Simulation summary

| Formula | System | Method | Remark | Forward energy barrier [eV] |
|---|---|---|---|---|
| regular Si-O bond near the interface of nitrided SiO2 on 4H-SiC(11-20) | 0.7 Å into the amorphous SiO2 from interface 1, total charge 0, reaction: Si-O + HF → Si-F + H-O | HSE06 | one path at one site in one model; an end point may not be fully relaxed; not checked against measurements | 1.11 |